La$_{0.9}$Ba$_{0.1}$O$_{1.45}$ in contact with 4H-SiC
functional: dielectric-dependent PBE0
remark: a learned potential made the glass
calculated E$_{g}$ (insulator): 4.942 eV